ZrN (space group Fm-3m), indium on the nitrogen site | r²SCAN (remark: not checked against measurements) | solution energy of In relative to bulk In and N2 10.45 eV
OH-covered monoclinic HfO2(-111) (2.3 terminal OH nm⁻², 2.3 bridging OH nm⁻²), band of the rock of CH2 bonded to two C (mixed with the rock of CH3 bonded to C; one mode per cell) at the reacting site after the step O-H* + Ru(EtCp)(dmpd) → O-Ru(EtCp)* + Hdmpd (dmpd = 2,4-dimethylpentadienyl), simulation cell of 1.3 nm² | r2SCAN+rVV10 (remark: not checked against measurements; the product may have lower forms) | IR intensity per cell with the field normal to the surface 1.1 km/mol